Computed values

SrTiO3 with the perovskite structure, (110) film at +0.5% biaxial strain, space group Cc, pseudocubic axes a ≤ b
functional: DFT (PBEsol)
remark: the same calculation in PBEsol on the r2SCAN+rVV10 structure missed its lab check
ion-clamped dielectric constant in the a direction: 6.12
high-frequency dielectric constant along b: 6.12
optical permittivity ε_∞ along c: 5.98

4H-CSi, fluorine replacing carbon neighboring boron replacing carbon, charge-state-specific ground-state geometry
functional: DD-r²SCAN
remark: not checked against measurements
relaxation volume at charge +2, Fermi level at the top of the valence band: 9.1 Å³
Ω_rel for q = +2 with E_F at the conduction-band minimum: 10.1 Å³
slope of defect formation energy vs. (001) biaxial tensile strain, charge state +2, Fermi level at VBM: -351 meV/%
strain sensitivity of the defect formation energy under [100] uniaxial tensile stress, signed minimum over orientations (q = +2, Fermi level at VBM): -145 meV/%
maximum strain derivative of the defect formation energy over orientations, uniaxial tension along [100], charge state +2, Fermi level at the VBM: -130 meV/%